Q: What does optB86b-vdW give for C15 TiCr₂ (+3% equibiaxial strain in (001))?
A: The softest optical mode frequency at q = 0 (negative if unstable) is 210.5 cm^-1.